DFT results

compound, symmetry, functional, result
MgCr2V2S8, Imm2, r²SCAN, local magnetic moment on Cr 2.71 μ_B; local magnetic moment on V 1.18 μ_B
LiFeP3O9, P212121, r2SCAN+U, local magnetic moment on Fe 3.48 μ_B
Sr₂MnInTe₅, Cmc2₁, r2SCAN+rVV10, local magnetic moment on Mn 4.21 μ_B
NiPd₇Pt₄, P-3m1, r²SCAN, local magnetic moment on Ni -1.13 μ_B
Co4In, I4/m, r²SCAN, local magnetic moment on Co 1.80 μ_B; local magnetic moment on In -0.04 μ_B
PdPt₄, Immm, r²SCAN, local magnetic moment on Pd 0.22 μ_B
BaPtAsO₆, P312, r²SCAN, local magnetic moment on Pt 0.29 μ_B
Sc₆CoGa₂, P-62m, r²SCAN, local magnetic moment on Co 1.00 μ_B; local magnetic moment on Ga -0.08 μ_B
Y₂FeCoSi₂, P-4m2, r²SCAN, local magnetic moment on Fe 1.32 μ_B; local magnetic moment on Co -1.01 μ_B
LiSr3RhO6, R-3c, r²SCAN, local magnetic moment on Rh 0.92 μ_B
Nb₅Mn₄Fe, P4/mmm, r²SCAN, local magnetic moment on Fe 1.77 μ_B
Tl2NpI2Br4, C2/m, r2SCAN+U, local magnetic moment on Np 3.02 μ_B; local magnetic moment on I -0.04 μ_B; local magnetic moment on Br -0.03 μ_B
NpAm₆O₁₂, R-3, r²SCAN, local magnetic moment on Np 1.57 μ_B; local magnetic moment on Am 5.29 μ_B
Y₂NiRhO₆, P2₁/c, r2SCAN+U, local magnetic moment on Ni 1.62 μ_B; local magnetic moment on Rh -0.43 μ_B
Ba₆GaSb₂, P-62m, r2SCAN+rVV10, local magnetic moment on Ga -0.11 μ_B
RbMnThSe3, Cmcm, r2SCAN+rVV10, local magnetic moment on Mn 3.85 μ_B; local magnetic moment on Th -0.09 μ_B